compound	system	method	remark	result
NiSi thermal ALD with an AB sequence of Ni(Me-amd)2 and SiH3Cl on Ni/Si-terminated NiSi(010) (axes b < a < c)	doses: 10 Pa for 2 s then 100 Pa for 10 s, with 5 s purges, Me-amd: N,N'-dimethylacetamidinate	a mean-field microkinetic model on optB88-vdW//rev-vdW-DF2 (worse than guessing on published processes)	this model missed its lab check; growth from the precursor alone may be false; the precursor already loosens a ligand as it lands; the model has no sink for the precursor's carbon, so any that stays limits growth; some by-products' volatility is assumed; saturation is unsure, as dense layers rebuild the surface; unlimited, CVD-like growth from an endless supply of gas, off the film's composition, with solid C favoured; the amount may depend on the film's assumed reach	net areal density of Ni atoms added per cycle at 300 °C 89 atoms/nm²; net areal density of Si atoms added per cycle at 300 °C 180 atoms/nm²; net areal density of Ni atoms added per cycle at 400 °C 2200 atoms/nm²; net areal density of Si atoms added per cycle at 400 °C 4300 atoms/nm²
thermal, non-plasma ALD of nickel films on Ni(111) from Ni(dmap)2 and B2H6 in sequence	doses: 10 Pa for 2 s then 100 Pa for 10 s, with 5 s purges, dmap: 1-dimethylamino-2-propoxide	a mean-field microkinetic model on optB88-vdW//rev-vdW-DF2 (worse than guessing on published processes)	this model missed its lab check; the model has no sink for the precursor's carbon, so any that stays limits growth; saturation is unsure, as dense layers rebuild the surface; no growth of Ni, with solid B2O3 favoured; that may be false, as this functional puts deposition too far uphill; not yet steady	net areal density of Ni atoms added per cycle at 100 °C 0.0065 atoms/nm²